DFT results

PoO2 [Fm-3m]
functional: HISS+SOC
lowest zone-center optical phonon frequency (negative if imaginary): -143.4 cm^-1

CsLiTe [P4/nmm, tetragonal]
functional: PBEsol
θD^el: 152.8 K

Sr4GeTeI2 [P2/m], -1.5% uniaxial strain along [100]
functional: PET-OMAD-S (machine-learned potential)
remark: without LO-TO splitting
highest phonon wavenumber at q = 0 (without LO–TO splitting): 160 cm^-1

BaSrOsH6 [F-43m]
functional: MS1
orientationally averaged effective hole mass (harmonic average): 3.952 mₑ